Calculated properties

formula, space group, case, theory, magnetic moment [μB per atom]
MnGa4, Im-3m, -, LDA, 0.00
Na2ScRuO6, P4/mmm, P4/mmm atomic arrangement with 67% mixed pairs, HSE, 0.10